Formula & Space group & Case & Functional & Calculated energy gap [eV] \\
\hline
Cu5 V1 & Cmmm, No. 65 & keeping the VIr₅ lattice & PBEsol+DMFT & 0.00 \\